Computed values

Task: estimate the r2SCAN meta-GGA result for PaCsO3 [Pm-3m, no. 221].
Answer: shear modulus 73 GPa and Young's modulus 187 GPa